Computed values

With r2SCAN+rVV10, we obtain for (cyclopentadienyl)tris(dimethylamido)zirconium adsorbed on a full inhibitor layer of aniline (bound by aniline → C6H6N* + ½ H2; 4.5 per nm²), less one molecule per cell, on bare TiN(100) slab (surface cell area 1.78 nm²) a nearest molecule-to-inhibitor H-H distance of 2.18 Å, a height of the precursor's Zr relative to the undisturbed layer's topmost non-H atom of 2.8 Å and a net QTAIM (Bader) charge of the adsorbed species of -0.01 e.